Computed values

Formula & Symmetry & Case & Method & Computed band gap [eV] \\
\hline
CsZnI3 & C2/m & (001) surface, 12.3 Å film & TASK & 4.9 \\